First-principles data

According to HSE, Ca5N2SeS in Cm has a ρ of 2.939 g/cm3, an average distance from each atom to its closest neighbor of 2.484 angstrom, a mean bond length at the Se site for 7-fold coordination of 2.962 angstrom and a mean bond length at the S site for 7-fold coordination of 2.915 angstrom.
According to HSE06+D3, monoclinic Al2Ga3InTe6 in Cm, no. 8 has a ρ of 4.949 g/cm3, an average distance from each atom to its closest neighbor of 2.592 angstrom, a unit cell dimension a of 17.97 angstrom, a lattice parameter b of 4.122 angstrom, a unit-cell parameter c of 10.71 angstrom and an angle β between the conventional lattice vectors a and c of 104.7 deg.